Calculated properties

CdZn2Te3 in Cmc2_1, no. 36 / bond-order (force field) / lowest zone-center optical phonon frequency (negative if imaginary) 54.02 cm^-1
Mg5Sn2 in Ibam, no. 72 / PET-OMat-S (machine-learned potential) / GH 14.53 GPa / modulus of elasticity (Hill average) 39.04 GPa / νH 0.344 / polycrystalline P-wave velocity 4.116 km/s / transverse wave speed cT in a polycrystalline solid 2.010 km/s / Debye temperature derived from elastic moduli 234.1 K
Ta5NbC3 in P3m1, no. 156, Mo on the Ta site (site 4 of 5), 1 in 20 / r2SCAN+SOC / density of states N(E) averaged over approximately EF ± 0.4 eV 0.267 states/eV per atom
KBa3Nb4O12 in P4/mmm, no. 123, Cl on the O site (site 3 of 3), 1 in 24 / DFT (PBEsol) / substitution energy 4.31 eV
SrCuP in P-6m2, no. 187, (11-20) surface plane, 6.1 Å film / HSE06 hybrid DFT / EA 2.89 eV
In7GaP5As3 in P3m1, no. 156, neutral In vacancy (site 2 of 7), 48-atom cell / r2SCAN+SOC / calculated energy gap between occupied and unoccupied states 0.000 eV
chalcopyrite-type zinc silicon diphosphide, Mo on the Zn site, 1 in 8 / HISS / calculated largest Eg near the Fermi energy 1.383 eV / calculated energy gap between occupied and unoccupied states 1.383 eV; vs observed: undoped ZnSiP2 (chalcopyrite, I-42d): band gap 2.07 eV (pseudodirect)
LaCoIn5 in P4/mmm, no. 123, neutral La-on-In antisite defect (12-fold site), 28-atom cell / OFR2 / density of states N(E) averaged over approximately EF ± 0.4 eV 0.604 states/eV per atom
CaC12 in P6/mmm, sheet, 1 layer / r2SCAN+D3(BJ) / work function Φ 3.52 eV
VTeI in P2_1/m, no. 11, atomically thin sheet, 2 layers / HSEsol / max. atomic spin moment ms 2.225 Bohr magnetons
YScPt in P31m, no. 157 / OFR2 / density of states N(E) averaged over approximately EF ± 0.4 eV 0.983 states/eV per atom
rock-salt uranium monoantimonide / r2SCAN meta-GGA / density of states N(E) averaged over approximately EF ± 0.2 eV 0.973 states/eV per atom / mean Fermi speed 1.491 10⁵ m/s / spin polarization around the Fermi energy 83.77 % / max. atomic spin moment ms 2.690 Bohr magnetons; vs observed: ordered moment 2.82 μB (rock-salt, for U, neutron scattering)
KVS2O8 in R-3, no. 148, neutral O vacancy (4-fold site), 36-atom cell, from the pure elements / DFT (PBEsol) / ΔEf 2.61 eV
LiMgCl2Br in P2_1/m, no. 11 / r2SCAN+rVV10 / ΔHf -2.08 eV per atom
TlNbOBr4 in C2, sheet, 1 layer / HSEsol / EA 5.30 eV
Rb2PdO2 in Cmc2_1, no. 36, (010) surface plane, 22.3 Å film / HSE06 hybrid DFT / mean distance to the closest neighbouring atom 2.324 Å / film thickness t from the outermost nuclear positions 20.95 Å / minimum nearest-neighbour distance 2.043 Å
YSeO3F in P2_1/c, no. 14, (001) surface plane, 7.0 Å film / r2SCAN meta-GGA / ionization energy 6.79 eV
Pb4S2SeTe in R-3m, (10-10) surface, 6.2 Å film / HSE12 (remark: doubtful: it includes the strain energy of another functional's geometry) / γ_surf 0.34 J/m²
BaLa2SnO6 in P21/c, (001) surface, 4.4 Å film / r2SCAN meta-GGA / γ_surf 1.37 J/m²
Rb2As3 in Fmmm, neutral Cu interstitial, 30-atom cell, Rb-rich / DFT-LDA (remark: doubtful: it includes the strain energy of another functional's geometry) / ΔEf 1.14 eV
manganous oxide in R-3m, no. 166, neutral O vacancy, under -3.6% of biaxial strain in the (0001) plane, 28-atom cell, O-rich / DFT-LDA (remark: doubtful: it includes the strain energy of another functional's geometry) / ΔEf 4.59 eV
LuAlSi in Cmcm, no. 63, neutral Lu-on-Al antisite defect, 36-atom cell / HSE06 hybrid DFT / density of states N(E) averaged over approximately EF ± 0.4 eV 0.269 states/eV per atom
MgHfNi2Bi2 in I-42d, no. 122, (110) surface plane, 4.4 Å film / MS1 / ionization energy 3.93 eV
Hf2TaSSe5, Bi on the Ta site in a sheet, 1 in 5 / DFT (PBEsol) / density of states N(E) averaged over approximately EF ± 0.4 eV 0.225 states/eV per atom
HfGeSiN4 in I212121 / r2SCAN meta-GGA / lattice parameter a 6.070 Å / unit cell dimension b 6.938 Å / lattice constant c 7.390 Å
SrCuZnGe2 in P4/nmm, (100) surface, 4.3 Å film / DFT-LDA (remark: doubtful: it includes the strain energy of another functional's geometry) / γ_surf 1.13 J/m²
Hf2CoNi6, thin (001)-oriented layer, about 12 Å thick (on the ordered crystal's own axes) / WC / calculated Eg 0.00 eV
Ca2CoIn8 in P4/mmm, neutral In vacancy (site 1 of 3), 33-atom cell / HSE06 hybrid DFT / density of states N(E) averaged over approximately EF ± 0.4 eV 0.383 states/eV per atom
Ag2CuSiS4 in I-4 / HSE06 hybrid DFT (remark: doubtful: the average over energy may be far from the value at the Fermi level itself, and can even change the other way) / density of states N(E) averaged over approximately EF ± 0.4 eV 0.508 states/eV per atom
Ca3SO5 in Imm2 / DFT (PBEsol) (remark: doubtful: the cell and its end members may not have kept one structure) / mixing energy relative to CaO2 and CaS2 in the Immm structure -27.66 meV/atom
PbSn4Te5 in C2/m, no. 12, neutral Pb interstitial, 30-atom cell, from the pure elements / HSE06 hybrid DFT (remark: doubtful: it includes the strain energy of another functional's geometry) / ΔEf 2.02 eV
InCrO3 in R-3, no. 148, neutral H at an interstitial site, 40-atom cell / r2SCAN meta-GGA / largest host-atom relaxation distance 0.490 Å